| Compound | Symmetry | System | lab value | Method | Remark | Result |
|---|---|---|---|---|---|---|
| Pd2Si | P-62m | - | formation enthalpy = -240.2 kJ/mol | hybrid DFT (HSE06) | - | formation energy from the elements -0.87 eV/atom |
| PdAl | #198 | Ge_Pd center, 1/16 substitution | - | DFT-PBEsol | doubtful | energy of substitution 2.39 eV |
| germanium(IV) selenide (GeSe2) | #122 | Mo_Ge center, 1/10 substitution | - | DFT-PBEsol | - | energy of substitution 0.85 eV |
| TiZrS4 | C2/c | - | - | LC-ωPBE | - | median energy of optical transitions 9.864 eV |